1. ordered W$_{0.5}$Mo$_{0.5}$GeSi (Amm2), neutral vacancy on the Mo sublattice, 36-atom host supercell: PBEsol density of states within about 0.4 eV of the Fermi level 0.169 states/eV per atom